Computed values

We ran r²SCAN on Lu2AgRuO6 (Pnnm) and found that its ρ_calc is 8.32 g cm⁻³, its energy relative to competing phases is 19 meV per atom and its atomization energy per atom is 5.82 eV atom⁻¹.
When Na3LiFe4O8 (P4332, No. 212) is calculated with r²SCAN, the ρ_calc is 4.40 g cm⁻³, the energy relative to competing phases is 77 meV per atom and the atomization energy per atom is 4.63 eV atom⁻¹.
When CuIn5Po8 (P-42m, No. 111) is calculated with r2SCAN+rVV10, the ρ_calc is 7.45 g cm⁻³, the energy relative to competing phases is 11 meV per atom, the atomization energy per atom is 2.86 eV atom⁻¹ and the electronic DOS g(EF) is 0.01 per eV per atom.
We ran r²SCAN on AgGaSiTe4 (Pc, No. 7) and found that its ρ_calc is 5.37 g cm⁻³, its energy relative to competing phases is 15 meV per atom and its atomization energy per atom is 3.01 eV atom⁻¹.
We ran r²SCAN on Th3Pd5-type Y3Si5 and found that its ρ_calc is 4.26 g cm⁻³, its energy relative to competing phases is 15 meV per atom, its atomization energy per atom is 5.17 eV atom⁻¹ and its electronic DOS g(EF) is 0.33 per eV per atom.
When LiYb2In3 (P-6m2, No. 187) is calculated with r²SCAN, the ρ_calc is 7.64 g cm⁻³, the energy relative to competing phases is 103 meV per atom, the atomization energy per atom is 2.58 eV atom⁻¹ and the electronic DOS g(EF) is 0.89 per eV per atom.
When Na3CrO3N (Pmn21, No. 31) is calculated with PBE, the ρ_calc is 2.47 g cm⁻³, the energy relative to competing phases is -29 meV per atom and the atomization energy per atom is 4.26 eV atom⁻¹.
We ran r²SCAN on Na10Fe2O7 (Cm) and found that its ρ_calc is 2.39 g cm⁻³, its energy relative to competing phases is 75 meV per atom and its atomization energy per atom is 3.49 eV atom⁻¹.
When calcium manganese oxide (Pnma, No. 62) is calculated with r²SCAN, the ρ_calc is 4.64 g cm⁻³, the energy relative to competing phases is 4 meV per atom and the atomization energy per atom is 5.39 eV atom⁻¹.
When RbCrSe (P4/nmm, No. 129) is calculated with r²SCAN, the ρ_calc is 4.45 g cm⁻³, the energy relative to competing phases is 183 meV per atom and the atomization energy per atom is 2.98 eV atom⁻¹.
When YCoGeH2 (P63/mmc, No. 194) is calculated with r²SCAN, the ρ_calc is 6.37 g cm⁻³, the energy relative to competing phases is 11 meV per atom, the atomization energy per atom is 4.04 eV atom⁻¹ and the electronic DOS g(EF) is 0.53 per eV per atom.
When Zr3NbCdAl2 (Pmmm, No. 47) is calculated with r²SCAN, the ρ_calc is 6.49 g cm⁻³, the energy relative to competing phases is 10 meV per atom, the atomization energy per atom is 4.90 eV atom⁻¹ and the electronic DOS g(EF) is 0.45 per eV per atom.